The etch step *TaF3 + *F → TaF4(g) (the Ta is an adatom, and takes F from the terrace) on Ta(110) bearing 3.3 terrace F per nm² (1.23 nm² slab cell) was studied in r2SCAN+rVV10, where its Ta-F separation at the saddle point (bond formed in the reaction) equals 3.02 Å, its Ta-F interatomic distance at the saddle point, shorter of two bonds the reaction breaks equals 1.93 Å, its Ta-F distance at the transition state, a bond that the reaction breaks, longer of two equals 3.35 Å and its ν_imag of the transition state (lower bound) equals 52 1/cm.